Computed values

ZnSe (space group Cm, No. 8), Cu substitutional on Zn (CuZn) (site 3 of 6), site fraction 1/18 | DD-RSH-CAM (remark: doubtful) | total spin magnetic moment of the cell: 0.000 μ_B | largest local magnetic moment (spin contribution): 0.000 μ_B
MgBeHg6S8 (space group F-43m, No. 216) | PET-OMAD-S (machine-learned potential) | formation energy per atom: -0.4 eV per atom